Calculations on the (110) surface of ZnAg$_2$Mg [Fm$\bar{3}$m] (top layer ZnAg2Mg, then ZnAg2Mg) with r2SCAN yield an out-of-plane displacement of outer magnesium atoms (positive away from the slab centre) of 0.13 Å, an out-of-plane displacement of outer silver atoms (positive away from the slab centre) of -0.06 Å and an out-of-plane displacement of outer zinc atoms (positive away from the slab centre) of -0.09 Å.

With r2SCAN, we obtain for the (100) surface of Y6Mg5Zn [Cmmm] (ending in Y6Mg5Zn over Y6Mg5Zn) an out-of-plane displacement of outer zinc atoms (positive away from the slab centre) of -0.61 Å.

Calculations on the (010) surface of SiO$_2$ [Cc] (top layer O, then Si) with r2SCAN yield an out-of-plane displacement of outer oxygen atoms (positive away from the slab centre) of -0.20 Å.

With r2SCAN+rVV10, we obtain for the (001) surface of Ag2SiTe3 [P21/c] (ending in Ag over Te) an out-of-plane displacement of outer silver atoms (positive away from the slab centre) of -1.25 Å.

Calculations on the (110) surface of Sc2AuGa2 [P4/mbm] (ending in half a plane of Au over Sc) with r2SCAN yield an out-of-plane displacement of outer gold atoms (positive away from the slab centre) of -0.27 Å.

With r2SCAN, we obtain for the (001) surface of β-Mo$_3$Gd$_2$O$_{12}$ [P$\bar{4}$2$_1$m] (top layer O, then Mo) an out-of-plane displacement of outer oxygen atoms (positive away from the slab centre) of 0.01 Å.

Calculations on the (11-2) surface of ThTe2I2 [C2/m] (ending in TeI over Th) with r2SCAN+rVV10 yield an out-of-plane displacement of outer iodine atoms (positive away from the slab centre) of -0.03 Å and an out-of-plane displacement of outer tellurium atoms (positive away from the slab centre) of -0.03 Å.

Calculations on the (100) surface of InGeS3 [C2/m] (ending in S over S and InGe) with r2SCAN+rVV10 yield an out-of-plane displacement of outer sulfur atoms (positive away from the slab centre) of 0.07 Å.

With r2SCAN+rVV10, we obtain for the (40$\bar{1}$) surface of ZrAg$_2$Te$_3$ [C2/m] (top layer Te, then a half layer of Ag and Te) an out-of-plane displacement of outer tellurium atoms (positive away from the slab centre) of 0.07 Å.

Calculations on the (01$\bar{1}$2) surface of Bi$_2$CaBa$_3$O$_9$ [P$\bar{3}$m1] (top layer a half layer of O, then BaBi) with r2SCAN yield an out-of-plane displacement of outer oxygen atoms (positive away from the slab centre) of 0.31 Å.

With r2SCAN, we obtain for the (001) surface of Cr$_3$Mo$_2$C$_2$ [C2/m] (top layer a half layer of Cr, then Mo) an out-of-plane displacement of outer chromium atoms (positive away from the slab centre) of 0.03 Å.

Calculations on the (40$\bar{1}$) surface of SrAs$_2$O$_4$ [C2] (top layer As, then O, O, O, As, Sr, O and As) with r2SCAN+rVV10 yield an out-of-plane displacement of outer arsenic atoms (positive away from the slab centre) of -0.04 Å.

With r2SCAN+rVV10, we obtain for the (10$\bar{2}$) surface of NdK$_2$P$_2$S$_7$ [P2$_1$/c] (top layer K, then S) an out-of-plane displacement of outer potassium atoms (positive away from the slab centre) of -0.55 Å.

With r2SCAN, we obtain for the (001) surface of InAsO$_4$·H$_2$O [P$\bar{1}$] (top layer O, then O and InH) an out-of-plane displacement of outer oxygen atoms (positive away from the slab centre) of -0.09 Å.

Calculations on the (011) surface of alpha-SnS [Pnma] (ending in S over Sn) with r2SCAN+rVV10 yield an out-of-plane displacement of outer sulfur atoms (positive away from the slab centre) of -0.27 Å.

With r2SCAN+rVV10, we obtain for the (010) surface of InSmBa$_2$Se$_5$ [Cmc2$_1$] (top layer Se, then InSe) an out-of-plane displacement of outer selenium atoms (positive away from the slab centre) of -0.04 Å.

With r2SCAN, we obtain for the (101) surface of SrAg [Pnma] (ending in Ag over 3 Sr) an out-of-plane displacement of outer silver atoms (positive away from the slab centre) of -0.24 Å.

Calculations on the (10$\bar{1}$0) surface of SnZnBa [P6$_3$/mmc] (top layer Zn (out of ZnSn), then Sn (out of ZnSn) and 2 Ba) with r2SCAN yield an out-of-plane displacement of outer zinc atoms (positive away from the slab centre) of -0.40 Å.

Calculations on the (001) surface of Pt$_2$Mo [Immm] (top layer Pt, then Mo) with r2SCAN yield an out-of-plane displacement of outer platinum atoms (positive away from the slab centre) of -0.07 Å.

With r2SCAN, we obtain for the (100) surface of Ta$_2$CaO$_6$ [Pnma] (top layer 2 O, then Ca) an out-of-plane displacement of outer oxygen atoms (positive away from the slab centre) of 0.04 Å.

Calculations on the (10-10) surface of CrN2 [P63/mmc] (ending in Cr over 4 N) with r2SCAN yield an out-of-plane displacement of outer chromium atoms (positive away from the slab centre) of -0.15 Å.

With r2SCAN, we obtain for the (001) surface of BaGeAs$_2$O$_8$ [C2/m] (top layer a half layer of Ba, then O) an out-of-plane displacement of outer barium atoms (positive away from the slab centre) of -0.35 Å.

With r2SCAN, we obtain for the (001) surface of Cu$_4$YCaSi$_4$ [P4/mmm] (top layer a half layer of Ca, then Si) an out-of-plane displacement of outer calcium atoms (positive away from the slab centre) of -0.27 Å.

Calculations on the (100) surface of NaCl-type ScAs (top layer ScAs, then ScAs) with r2SCAN yield an out-of-plane displacement of outer scandium atoms (positive away from the slab centre) of -0.11 Å and an out-of-plane displacement of outer arsenic atoms (positive away from the slab centre) of 0.09 Å.

With r2SCAN+rVV10, we obtain for the (100) surface of TaTe4 [P4/mcc] (ending in Te over Te and Ta) an out-of-plane displacement of outer tellurium atoms (positive away from the slab centre) of -0.03 Å.

With r2SCAN+U, we obtain for the (100) surface of K$_2$Mn(SO$_4$)$_2$·2H$_2$O [P$\bar{1}$] (top layer O, then O, O and H) an out-of-plane displacement of outer oxygen atoms (positive away from the slab centre) of -0.10 Å.

Calculations on Pd2TbSi2 (001) [I4/mmm, #139] (terminated by half a layer of Tb, with Si beneath) with r2SCAN yield an out-of-plane displacement of outer terbium atoms (positive away from the slab centre) of -0.34 Å.

Calculations on the (10$\bar{1}$1) surface of NASICON-type Ti$_2$P$_3$O$_{12}$ (top layer O (out of TiO), then a half layer of O, P, O, O, Ti (out of TiO) and O) with r2SCAN yield an out-of-plane displacement of outer oxygen atoms (positive away from the slab centre) of -0.08 Å.

Calculations on the (010) surface of C$_{22}$H$_{24}$CuN$_4$O$_4$ [P$\bar{1}$] (top layer H (out of C$_2$H), then CH$_2$, 2 C (out of C$_2$H) and H) with r2SCAN+rVV10 yield an out-of-plane displacement of outer hydrogen atoms (positive away from the slab centre) of 0.01 Å.

With r2SCAN, we obtain for the (101) surface of Ru$_2$LaP$_2$ [I4/mmm] (top layer P, then Ru) an out-of-plane displacement of outer phosphorus atoms (positive away from the slab centre) of 0.00 Å.

Calculations on the (100) surface of ScGe$_2$TaO$_8$ [I$\bar{4}$m2] (top layer O, then O and ScGe$_2$TaO$_4$) with r2SCAN yield an out-of-plane displacement of outer oxygen atoms (positive away from the slab centre) of -0.13 Å.

With r2SCAN, we obtain for the (10-10) surface of Cs2HfF6 [P-3m1] (ending in Cs over F) an out-of-plane displacement of outer cesium atoms (positive away from the slab centre) of -0.19 Å.